First-principles data

Within PBEsol, Rb2KInIBr3 in Pm is found to have a volume of 39.3 Å³ per atom. Within r2SCAN, K3TaSeTe3 in R3m (uniaxial strain ε = +0.8% along [1-100]) is found to have a lowest optical phonon at the zone centre (negative if imaginary) of 46.04 cm⁻¹. Within PBEsol, SrMn2H6 in P6/mmm is found to have a formation energy of -0.24 eV per atom. Ge5Se4Te in Immm was studied in PBEsol (remark: without LO-TO splitting), where its highest zone-center phonon frequency equals 176 cm⁻¹. Within revTPSS, In2CN2O2 in P6_3/mmc is found to have a calculated band gap of 2.04 eV. Within r²SCAN+D3(BJ)-ATM, NaRbBi2Te4 in C2 is found to have a mean electron effective mass of 0.40 electron masses. Fe3Al in Fm-3m (biaxially strained by +2.4% in the (111) plane) was studied in MEAM (force field), where its lowest optical phonon at the zone centre (negative if imaginary) equals 212.2 cm⁻¹. Within SevenNet-l3i5+D3(BJ) (machine-learned potential), Sb2SnSe5 in P1 (-2.4% equibiaxial strain in (001), other strain components zero) is found to have an energy relative to the unstrained cell of 4.187 meV/atom and a mean in-plane stress, positive in tension of -0.949 GPa. ZrNiSi4 in R-3m was studied in PBEsol, where its density of states within about 0.2 eV of the Fermi level equals 0.284 states/eV per atom, its shear modulus (Hill average) equals 75.55 GPa, its Young's modulus (Hill average) equals 192.3 GPa, its elastic constant C11 equals 222.4 GPa, its elastic constant C12 equals 106.2 GPa and its elastic constant C13 equals 80.59 GPa. Pb2Sn2HgTe5 in Cm was studied in PBEsol, where its shear modulus (Hill average) equals 21.52 GPa, its Young's modulus (Hill average) equals 54.09 GPa, its Poisson's ratio (Hill average) equals 0.257, its longitudinal speed of sound in a polycrystal equals 2.901 km/s, its transverse speed of sound in a polycrystal equals 1.660 km/s and its elastic Debye temperature equals 173.5 K. NiAuSn in I4/mmm was studied in r2SCAN, where its density of states within about 0.2 eV of the Fermi level equals 0.641 states/eV per atom. CaInCrF6 in P312 was studied in r2SCAN, where its bulk modulus equals 33 GPa. LaPtP in I41md was studied in r2SCAN, where its density of states within about 0.2 eV of the Fermi level equals 0.400 states/eV per atom, its Drude plasma energy (mean over directions) equals 2.452 eV, its Drude plasma energy (in the basal plane) equals 2.755 eV, its Drude plasma energy (along c) equals 1.692 eV, its resistivity times mean free path, ρλ (mean over directions) equals 30.81 10⁻¹⁶ Ω m² and its resistivity times mean free path, ρλ (in the basal plane) equals 24.76 10⁻¹⁶ Ω m². Zn6SnO8 in Fm-3m was studied in r2SCAN, where its mean electron effective mass equals 0.23 electron masses. AuCuHgGeS4 in I-4 (at the lattice parameters of AuCuHgSiS4) was studied in HSE06, where its calculated smallest direct gap equals 0.804 eV. Within PBEsol, Rh5Pt in P4/mmm is found to have a volume of 13.8 Å³ per atom. Sr3InO in Pm-3m (at the lattice parameters of Ba3InO) was studied in LDA+U, where its density of states within about 0.2 eV of the Fermi level equals 0.928 states/eV per atom. CsRb2As in Fm-3m was studied in HSE06, where its lattice constant a equals 8.614 Å, its density equals 3.936 g/cm³ and its mean distance to the nearest neighbour equals 3.730 Å. Within r²SCAN+D3(BJ)-ATM, LiNbO2 in R3m is found to have a mean electronic relative permittivity of 8.163 and a long-wavelength refractive index (mean over directions) of 2.857. Within LDA, 4H-ZnS (uniaxial strain ε = -1% along [0001]) is found to have a calculated smallest direct gap of 2.235 eV. In the lab, unstrained ZnS (4H, P63mc) shows a band gap of 3.85 eV. BeHg2STe2 in P3m1 was studied in PET-OMat-S (machine-learned potential), where its lowest optical phonon at the zone centre (negative if imaginary) equals -130.4 cm⁻¹. AuPSe2 in P1 was studied in rVV10, where its density of states within about 0.4 eV of the Fermi level equals 0.279 states/eV per atom and its highest zone-centre vibration of the computed cell equals 438.1 cm⁻¹. BeZn2S3 in Imm2 was studied in PET-MAD-S 1.6 (machine-learned potential), where its lowest optical phonon at the zone centre (negative if imaginary) equals 97.72 cm⁻¹, its mean lattice thermal conductivity at 300 K equals 20.45 W/(m K) and its mean lattice thermal conductivity at 300 K with a single isotope of each element equals 22.00 W/(m K). Cu2Al2SeS3 in C2 was studied in PBEsol, where its static dielectric constant equals 9.2.